Computed values

crystal  case  functional  distance from the La atom to its nearest neighbour, C (charge -1) [Å]  displacement of the La atom from the lattice site (charge -1) [Å]
4H-SiC  La-for-Si substitution, on the 2a site with 4 C neighbours at a mean 1.88 Å  DD-RSH-CAM  2.31  0.02